Computed values

crystal & case & functional & remark & result \\
\hline
amorphous InGaO_x (In/Ga = 1/1) & O atom (bonded to 3 In; 2.47 Å from the defect) at interstitial H (charge -1; as H on metal; nearest metals In at 1.8 Å, In at 2.2 Å, In at 2.5 Å, Ga at 3.0 Å and Ga at 3.2 Å) & r2SCAN & such values missed their lab check; a learned potential made the glass; usually not the lowest form at this charge & ¹⁷O QCC (C_Q) 4.72 MHz; quadrupolar asymmetry parameter η_Q 0.41 \\
amorphous In-Ga-Zn oxide (In:Ga:Zn = 2:1:2) & O atom (bonded to 2 In and 1 Zn; 2.76 Å from the defect) at an O vacancy with one H 2.1 Å away (charge -1; as H on metal; the missing O was bonded to 3 In and 1 Zn; the metals nearest to the vacant site are Zn at 1.7 Å, In at 1.7 Å, In at 2.1 Å, In at 2.6 Å and Zn at 3.6 Å) & LAK on r2SCAN geometries & such values missed their lab check; a learned potential made the glass; it may ionize in a larger cell; metals trap two of the electrons, and in HSE06 such forms are almost never as stable as charge +1 & ¹⁷O QCC (C_Q) 4.83 MHz \\
amorphous In-Ga-Zn-O (In:Ga:Zn = 5:1:6) & O atom (bonded to 1 Ga and 3 Zn; 2.65 Å from the defect) at an O vacancy with one H 2.7 Å away (charge -1; as H on metal; the missing O was bonded to 2 In and 2 Zn; the metals nearest to the vacant site are In at 1.7 Å, Zn at 1.9 Å, In at 2.0 Å, Zn at 2.7 Å and Ga at 3.6 Å) & LAK on r2SCAN geometries & such values missed their lab check; a learned potential made the glass; it may ionize in a larger cell; metals trap two of the electrons, and in HSE06 such forms are almost never as stable as charge +1 & ¹⁷O QCC (C_Q) -2.56 MHz \\
amorphous In-Ga-Zn-O (In:Ga:Zn = 1:2:1) & O atom (bonded to 2 In and 1 Ga; 2.50 Å from the defect) at interstitial H (charge +1; as a hydroxyl; nearest metals Zn at 2.3 Å, In at 2.4 Å, Ga at 2.6 Å, In at 2.6 Å and Ga at 2.8 Å) & HSE06 on r2SCAN geometries & such values missed their lab check; a learned potential made the glass & ¹⁷O QCC (C_Q) 5.90 MHz \\
amorphous In-Ga-Zn-O (In:Ga:Zn = 1:4:1) & O atom (bonded to 2 Ga and 1 Zn at 1.82 to 1.93 Å), defect-free, melt-quenched sample 8 & LAK on r2SCAN geometries & such values missed their lab check; a learned potential made the glass & ¹⁷O QCC (C_Q) 4.09 MHz \\
amorphous InGaO_x (In/Ga = 3/1) & O atom (bonded to 4 In; 2.56 Å from the defect) at an O vacancy holding two H (charge 0; as two H on metals; the missing O was bonded to 4 In; nearest metals In at 2.2 Å, In at 2.2 Å, In at 2.2 Å, In at 2.4 Å and In at 3.7 Å) & LAK on r2SCAN geometries & such values missed their lab check; a learned potential made the glass & ¹⁷O QCC (C_Q) -1.70 MHz \\
amorphous GaZnO_x (Ga/Zn = 1/5) & O atom (bonded to 2 Ga and 1 Zn; 3.64 Å from the defect) at interstitial H (charge -1; as a hydroxyl; nearest metals Zn at 2.5 Å, Zn at 2.5 Å, Zn at 2.6 Å, Zn at 2.6 Å and Zn at 2.9 Å) & LAK on r2SCAN geometries & such values missed their lab check; a learned potential made the glass; it may ionize in a larger cell; metals trap two of the electrons, and in HSE06 such forms are almost never as stable as charge +1; includes a lasting rearrangement of the glass & ¹⁷O QCC (C_Q) 5.02 MHz \\
amorphous GaZnO_x (Ga/Zn = 1/1) & O atom (bonded to 2 Ga and 2 Zn; to 2 Ga and 1 Zn without the defect; 2.81 Å from the defect) at an O vacancy (charge +2; the missing O was bonded to 4 Zn; nearest metals Zn at 1.8 Å, Zn at 2.1 Å, Zn at 2.4 Å, Zn at 2.5 Å and Ga at 3.0 Å) & LAK on r2SCAN geometries & such values missed their lab check; a learned potential made the glass & ¹⁷O QCC (C_Q) 4.08 MHz \\
amorphous In-Ga-Zn-O (In:Ga:Zn = 3:1:1) & O atom (bonded to 2 In and 1 Ga; 2.93 Å from the defect) at interstitial H (charge -1; as H on metal; nearest metals Zn at 1.6 Å, Ga at 1.8 Å, In at 3.1 Å, In at 3.3 Å and In at 3.3 Å) & HSE06 on r2SCAN geometries & such values missed their lab check; a learned potential made the glass; usually not the lowest form at this charge & ¹⁷O QCC (C_Q) 5.84 MHz \\
amorphous InGaO_x (In/Ga = 1/2) & O atom (bonded to 3 In and 1 Ga; 3.27 Å from the defect) at an O vacancy (charge +2; the missing O was bonded to 1 In and 2 Ga; nearest metals In at 2.4 Å, Ga at 2.5 Å, Ga at 2.6 Å, Ga at 2.8 Å and Ga at 3.2 Å) & LAK on r2SCAN geometries & such values missed their lab check; a learned potential made the glass; includes a lasting rearrangement of the glass & ¹⁷O QCC (C_Q) -1.23 MHz \\
amorphous In-Zn oxide (In:Zn = 1:5) & O atom (bonded to 4 Zn at 1.98 to 2.15 Å), defect-free, quenched sample 3 & LAK on r2SCAN geometries & such values missed their lab check; a learned potential made the glass & ¹⁷O QCC (C_Q) -2.17 MHz \\
amorphous GaZnO_x (Ga/Zn = 2/1) & O atom (bonded to 2 Ga and 1 Zn; 3.90 Å from the defect) at interstitial H (charge -1; as a hydroxyl; nearest metals Ga at 2.4 Å, Ga at 2.6 Å, Ga at 2.9 Å, Zn at 3.0 Å and Ga at 3.1 Å) & HSE06 on r2SCAN geometries & such values missed their lab check; a learned potential made the glass; metals trap two of the electrons; the sign means little, as η is near 1 & ¹⁷O QCC (C_Q) 5.54 MHz \\